First-principles data

compound & space group & case & functional & average phonon linewidth-to-frequency ratio at 600 K from the Boltzmann transport equation with r2SCAN [%] \\
\hline
As$_{2}$CdMg$_{2}$ & I4$_{1}$/acd & temperature: 600 & Boltzmann equation in r²SCAN & 6.72 \\
AsCsTe & P-42$_{1}$c & temperature: 600 & Boltzmann equation in r²SCAN+rVV10 & 19.11 \\
Ba$_{4}$Nb$_{2}$O$_{9}$ & P321 & temperature: 600 & Boltzmann equation in r²SCAN & 10.73 \\
Al$_{3}$Cr$_{2}$O$_{12}$Y$_{3}$ & Ia-3d & temperature: 600 & Boltzmann equation in r²SCAN & 2.50 \\